- single V atom adsorbed on monolayer MoS$_{2}$: r2SCAN+rVV10 shortest distance to an S atom at the transition state of the lowest-barrier hop 2.30 angstrom, perpendicular height at the transition state for the most favourable hop, referenced to the clean surface's highest atom 1.57 angstrom, atoms-in-molecules (AIM) charge at the saddle point of the minimum-barrier hop 0.85 e, abs(m$_{s}$) of the adatom from Hirshfeld partitioning, saddle point of the lowest-barrier hop 3.55 μ_B
- single Mo adatom on S-covered Cu(100) (θ_S = 0.25 ML): r2SCAN+rVV10 (remark: the adatom is metastable, as it's lower once it enters or rearranges the surface; functionals disagree on its spin; the added element's arrangement is assumed) shortest interatomic distance to S at the equilibrium adsorption site (lowest in energy) 2.44 angstrom, h$_{ad}$ at the global-minimum site (zero at the clean surface's outermost atom) 0.55 angstrom, atoms-in-molecules (AIM) charge at the lowest-energy site 0.79 e, absolute Hirshfeld spin moment of the adatom at its most stable site 3.10 μ_B